We ran r2SCAN meta-GGA on the (001) yavapaiite-type BaGe(PO4)2 surface (half a plane of Ba termination above O) and found that its specific surface energy is 0.88 J/m².